{"formula": "cubic V₂MoIr intermetallic", "sg": "No. 225", "case": "Zr substituting for vanadium, 1-in-16 replacement", "xc": "r2SCAN+SOC", "DOS within ~0.4 eV of EF [states/eV per atom]": 1.039}
{"formula": "tetragonal CaPt₂GeSi", "sg": "No. 129", "xc": "PET-OMAD-S (machine-learned potential)", "remark": "without LO-TO splitting", "highest optical phonon frequency at Γ [1/cm]": 382}
{"formula": "LaPtGe3", "sg": "I4mm", "case": "(100) surface, 9.0 Å film", "xc": "r2SCAN+SOC", "workfunction [eV]": 3.9}
{"formula": "monoclinic AlSe (aluminum monoselenide)", "sg": "No. 8", "xc": "vdW-DF2", "Voigt–Reuss–Hill shear modulus [GPa]": 14.63, "polycrystalline Young's modulus (Hill) [GPa]": 37.01, "isotropic Poisson ratio (VRH)": 0.265}
{"formula": "MnGaAl2", "sg": "I4/mmm", "xc": "PBEsol+SOC", "DOS within ~0.2 eV of EF [states/eV per atom]": 0.350, "largest atomic spin magnetic moment [μB]": 2.042, "maximum magnitude of the site-projected orbital moment [μB]": 0.011}
{"formula": "ScAuSn", "sg": "P63mc", "case": "(10-10) surface, 11.8 Å film", "xc": "r2SCAN+D3(BJ)-ATM", "surface energy per unit area [J m⁻²]": 1.6}
{"formula": "tetragonal barium yttrium bismuth sulfide Ba₂Y₂Bi₂S (100)", "sg": "No. 139", "case": "5.2 Å slab", "xc": "HSE06 hybrid DFT", "theoretical Eg [eV]": 0.0}
{"formula": "tetragonal strontium magnesium gold germanide Sr₂MgAu₄Ge₃", "sg": "No. 115", "case": "neutral Mg antisite on the Au site (site 3 of 3), 30-atom host supercell", "xc": "r2SCAN meta-GGA", "mean outward relaxation of the nearest neighbours around the defect [Å]": 0.117, "max. displacement of host atoms [Å]": 0.229}